Computed values

r²SCAN+rVV10 predicts that the band of the Ge-H stretch of GeH bonded to three Si (one mode per cell) at the reacting site before the step H* + H* → H2(g) (at neighbouring atoms of two dimers in one row (Si-H and Ge-H)) on (2×1)-reconstructed Si(001) with all other surface sites left bare (2.4 nm² per periodic cell) has a mean bond length ⟨r⟩ of the stretching bonds of 1.536 Å and a Cartesian IFC between the bonded atoms in the bond direction of 15.4 eV/Å².